| crystal | symmetry | system | functional | remark | result |
|---|---|---|---|---|---|
| the gas-phase ion-pair formation e⁻ + Re(OH)3 → Re(OH)2⁺ + OH⁻ + e⁻ | - | - | CCSD(T)//ωB97X-D3(BJ) | not checked against measurements; includes a large, rough spin-orbit shift; a ground state's spin is unsure | thermochemical threshold energy at 0 K 9.86 eV |
| Ru(0001)-p(2×2)-O (θ = 1/4, hcp sites) | - | O atom (bonded to 3 Ru of the surface) of adsorbed atomic O, coverage 0.99 × 10¹⁴ cm⁻² | r²SCAN ΔSCF on r²SCAN+rVV10 geometries | not checked against measurements; a bond of the surface opens | core-level O 1s binding-energy shift (relative to O bonded to 2 H in gaseous H2O, after adding the adsorbate-free surface's work function) -4.64 eV; initial-state part of the O 1s shift (relative to O bonded to 2 H in gaseous H2O, after adding the adsorbate-free surface's work function) 1.80 eV; final-state (screening) part of the O 1s shift (relative to O bonded to 2 H in gaseous H2O, after adding the adsorbate-free surface's work function) -6.44 eV |
| gas-phase dissociative ionization e⁻ + Ga(Me-amd) → Ga⁺ + Me-amd + 2 e⁻ | - | Me-amd: N,N'-dimethylacetamidinato | PBE0-D3(BJ)//ωB97X-D3(BJ) | not checked against measurements | thermochemical threshold energy at 0 K 9.60 eV |
| AlMeCl2 adsorbed on TiN(111), with a full layer of NH in the places of the next N | - | coverage 1.08 per nm², intact | rev-vdW-DF2 | an idealized termination | shortest bond from adsorbate Al to surface N 1.94 Å |
| amorphous indium gallium zinc oxide with an atomic ratio of In:Ga:Zn = 1:1:2 | - | Ga atom (neighbours O at 1.82, 1.82, 1.86 and 1.88 Å; nearest metal Ga at 2.99 Å; 4.59 Å from the defect) at an O vacancy (charge +1; the missing O was bonded to 1 In, 1 Ga and 1 Zn; nearest metals Ga at 1.6 Å, In at 2.0 Å, Zn at 2.4 Å, Zn at 3.2 Å and Zn at 3.3 Å) | DFT-r2SCAN | a learned potential made the glass; this form is never the stable one in HSE06 | net s spin on the atom (in its PAW sphere) 0.001 electrons; net p spin on the atom (in its PAW sphere) 0.001 electrons; net d spin on the atom (in its PAW sphere) 0.001 electrons |
| single W atom on free-standing ML h-BN with an B-rich 5-7 tilt grain boundary (B-B bonds, misorientation 21.8°) | - | at the transition state for crossing the sheet | r²SCAN+rVV10 | - | height above the sheet's mid-plane 0.11 Å; Bader charge of W 0.91 e; Hirshfeld moment of W 0.21 μB; net spin moment 0 μB; shortest W-N distance 1.90 Å; shortest W-B distance 1.94 Å |
| the reaction Mo(cyclo[CCHCHCHCH])(CH2CHCH2)(CO)2* → Mo(CH2CHCH2)(CO)2* + cyclo[CCHCHCHCH]* on Mo(111) | - | - | r²SCAN+rVV10//rev-vdW-DF2 | this method puts whole depositions too far uphill | reaction energy (each species adsorbed separately) -1.05 eV |
| m-HfO$_{2}$ (space group P21/c) with substitutional Sc at 3.12% of cation sites and F at 1.56% of anion sites | - | zero pressure, one Hf$_{31}$ScO$_{63}$F SQS | DFT-PBEsol | not checked against measurements | mean optical permittivity 4.91 |
| cubic Ir | Fm$\bar{3}$m | type-B ledge (close-packed, with a triangular microfacet as its riser) on the (111)-oriented surface, unreconstructed, monatomic step, from vicinal (553), terrace width 10.2 Å | RPBE on rescaled PBEsol geometries | the same calculation in r2SCAN+rVV10 missed its lab check | step formation energy per period 521 meV; step formation energy per length 189.5 meV/Å |
| free-standing defect-free H-phase WSe$_{2}$ monolayer with one Co adatom, at 6% biaxial tensile strain | - | - | r²SCAN+rVV10 | not checked against measurements; may not be converged; assumes that the spin changes freely | barrier to pass through the sheet from its deepest site 1.24 eV |
| β-N$_{4}$Si$_{3}$ | - | Ge–C defect pair (Ge$_{\mathrm{Si}}$–C$_{\mathrm{N}}$), charge 0, spin 1/2, on the N site with 3 Si at a mean 1.73 Å, about Cs symmetry, nucleus: N with 2 Si at 1.72 Å and 1 Ge at 1.82 Å, 3.02 Å from the atom with the most spin, mean of 2 alike | r²SCAN on HSE06 geometries | in a test radical the isotropic part was over 25% off the all-electron value | isotropic ¹⁴N hyperfine coupling a 1.57 MHz; axial ¹⁴N hyperfine coupling b (A∥ = a + 2b) 0.72 MHz |
| free-standing (100) slab of tetragonal (P42/nmc) HfO$_{2}$ with 8 cation layers | - | indexed in a 3.6 × 3.6 × 5.2 Å basis, double-sided HCl adsorption, 1 per side per 37 Å² cell | r²SCAN+rVV10 | not checked against measurements | mean cation Bader charge in cation layer 1 (counted from the surface, mean of both faces) 2.61 e; mean cation Bader charge in cation layer 2 (counted from the surface, mean of both faces) 2.67 e; mean cation Bader charge in cation layer 3 (counted from the surface, mean of both faces) 2.67 e; mean cation Bader charge in cation layer 4 (counted from the surface, mean of both faces) 2.67 e |
| α-AlF3(11-20) | - | reaction Al* + F* + SiH4(g) → AlH* + SiH3F(g) at a top Al atom (originally bonded to 5 F), 1.39 nm² cell | r²SCAN+rVV10 | not checked against measurements | reaction energy of the ligand's uptake 0.62 eV |
| reaction WSF(g) + e⁻ → WS⁺(g) + F(g) + 2e⁻ | - | - | PBE0-D3(BJ)//ωB97X-D3(BJ) | not checked against measurements | thermochemical threshold energy at 0 K 13.43 eV |
| wurtzite GaN | P63mc | Ti on Ga's site, charge 0, spin 1/2, about Cs symmetry, nucleus: N with 3 Ga at 1.93 to 1.96 Å and 1 Ti at 1.99 Å, 1.99 Å from the atom with the most spin | r²SCAN on HSE06 geometries | - | quadrupole coupling eQVzz/h of ¹⁴N -1.73 MHz; net spin on the atom (in its Voronoi cell) 0.003 electrons |
| amorphous InGaZnO4 | - | Zn atom (bonded to 4 O; 3.97 Å from the defect) at an O vacancy (charge 0; the missing O was bonded to 1 In, 1 Ga and 1 Zn; nearest metals In at 1.4 Å, Ga at 1.6 Å, Zn at 2.3 Å, Zn at 2.8 Å and Zn at 3.0 Å) | LAK on r²SCAN geometries | such values missed their lab check; a learned potential made the glass | quadrupole coupling C_Q of ⁶⁷Zn -26.8 MHz |